Calculated properties

With DFT (r2SCAN), we obtain for Zr$_5$BN$_4$ (#166) a shear modulus G of 151 GPa and a Young's modulus E of 374 GPa.
Calculations on Ti$_7$SiO$_{16}$ (#7) with DFT (r2SCAN) yield a shear modulus G of 99 GPa and a Young's modulus E of 260 GPa.
Calculations on Na$_2$HgF$_4$ (#141) with r2SCAN+rVV10 yield a shear modulus G of 21 GPa and a Young's modulus E of 57 GPa.
Calculations on MgCdSn2Sb4 (I-4) with r2SCAN+rVV10 yield a shear modulus G of 19 GPa and a Young's modulus E of 50 GPa.
With r2SCAN+rVV10, we obtain for Cs$_3$Ca$_2$Cl$_7$ (#139) a shear modulus G of 11 GPa and a Young's modulus E of 28 GPa.
Calculations on Zn$_3$SeS$_2$ (#9) with DFT (r2SCAN) yield a shear modulus G of 34 GPa and a Young's modulus E of 88 GPa.
Calculations on Ca2Fe2Ni15 (R-3m) with DFT (r2SCAN) yield a shear modulus G of 81 GPa and a Young's modulus E of 205 GPa.
With DFT (r2SCAN), we obtain for tetragonal lanthanum iron arsenide oxide a shear modulus G of 46 GPa and a Young's modulus E of 116 GPa.
Calculations on Ba$_3$Rh$_4$Sn$_4$ (#217) with DFT (r2SCAN) yield a shear modulus G of 34 GPa and a Young's modulus E of 88 GPa.
With DFT (r2SCAN), we obtain for Zn$_5$Se$_4$S (#119) a shear modulus G of 31 GPa and a Young's modulus E of 81 GPa.
With DFT (r2SCAN), we obtain for aluminium arsenite (#62) a shear modulus G of 109 GPa and a Young's modulus E of 269 GPa.
Calculations on CdZr$_4$N$_3$ (#194) with DFT (r2SCAN) yield a shear modulus G of 91 GPa and a Young's modulus E of 233 GPa.